Simulation summary

Zr3S2Te2Se2 (P1) by r²SCAN+D3(BJ) -> mixing energy relative to Zr3S2Se4 and Zr3S2Te4 in the R3 structure 7.034 meV/atom